* a free-standing (100) film of 6 cation layers cut from polar orthorhombic (Pca21) HfO2, polar axis c, 1×2 cell, bare, doped with 1 La for Hf and 1 F for O per 51 Å² cell, dopants in the outermost cation layer: LDA on r²SCAN+rVV10 geometries (remark: not checked against measurements; the doped film is only metastable) La dopant solution energy vs. hexagonal La2O3 and HF taken in and monoclinic HfO2 and H2O expelled -2.722 eV per La, change in vacuum-level offset upon doping (face nearer the dopants minus far face) -0.98 eV